Simulation summary

thermal ALD of Ti5Si3 on Si/Ti-terminated Ti5Si3(0001) from TiF4, then Si3H8, doses: 10 Pa for 2 s then 100 Pa for 10 s, with 5 s purges by a mean-field microkinetic model on r2SCAN+rVV10//rev-vdW-DF2 (worse than guessing on published processes) (remark: this model missed its lab check; some by-products' volatility is assumed; self-limited growth, off the film's composition; the outcome rests on a by-product's vapour pressure, which is very unsure) -> net Si deposition per ALD cycle at 400 °C 7.1 atoms/nm², net Ti deposition per ALD cycle at 400 °C 3.5 atoms/nm²